r2SCAN meta-GGA gives Ge5Si2C3 (space group #8) (pressurized to 8 GPa) a distance from Ge to its farthest first-shell neighbor of 2.810 angstrom and a ΔV/V_0 of -6.179 %.